glassy La$_{15}$Si$_{13.1}$Al$_{9.3}$O$_{62.6}$ by hybrid DFT (HSE06) (remark: a learned potential made the glass) => calculated bandgap with tail states 5.597 eV
amorphous ZrO2, Pb on Zr's site, mean over sites by hybrid DFT (HSE06) (remark: this method failed its lab check; a learned potential made the glass) => trap level E$_{t}$ − E$_{v}$ (0/1-) 3.03 eV, trap depth E$_{c}$ − E$_{t}$ (0/1-) 2.18 eV, trap level E$_{t}$ − E$_{v}$ (1-/2-) 2.43 eV, trap depth E$_{c}$ − E$_{t}$ (1-/2-) 2.77 eV, trap level E$_{t}$ − E$_{v}$ (0/2-) 2.73 eV, trap depth E$_{c}$ − E$_{t}$ (0/2-) 2.48 eV
amorphous Si83Sr17 oxynitride with 63% N by r²SCAN+rVV10 (remark: a learned potential made the glass) => ρ 3.190 g/cm³, E-modulus 143.828 GPa, mean coordination of the cations 4.496, avg. bond length 1.977 Å, formation energy relative to the pure elements -1.793 eV atom⁻¹
amorphous Si62Mg17Y11Al10 oxynitride with 56% N by r²SCAN+rVV10 (remark: a learned potential made the glass; this method failed its lab check; its conductivities tend to be low) => Allen–Feldman thermal conductivity κ$_{AF}$ at T = 600 K 1.34 W/mK